compound; symmetry; method; lowest Γ-point phonon frequency excluding acoustic modes (imaginary reported as negative) [cm-1]
BaPtBiO₆; P312; DFT (PBEsol); 89.83